Calculated properties

1. zinc-blende SiGe, substitutional chromium impurity at the silicon site, an ordered alloy, charge -1, spin 3/2, about C3v symmetry, nucleus: Ge with 4 Si at 2.40 to 2.41 Å, 6.06 Å from the atom with the most spin, mean of 6 alike: DD-PBE0 on HSE06 geometries (remark: may be spin-contaminated; the isotropic part lacks core polarization) a<sub>iso</sub>(⁷³Ge) 1.09 MHz, ⁷³Ge anisotropic hf coupling A<sub>aniso</sub> (A∥ = A<sub>iso</sub> + 2A_aniso) 0.24 MHz
2. corundum (aluminium oxide), defect pair of a substitutional zirconium impurity at the aluminum site and a substitutional germanium impurity at the aluminum site, charge -1, spin 1/2, about C3 symmetry, nucleus: Ge with 3 O at 2.00 to 2.01 Å, part of the defect and with the most spin: r2SCAN on HSE06 geometries (remark: the isotropic part lacks core polarization) a<sub>iso</sub>(⁷³Ge) -197 MHz, ⁷³Ge anisotropic hf coupling A<sub>aniso</sub> (A∥ = A<sub>iso</sub> + 2A_aniso) -27.2 MHz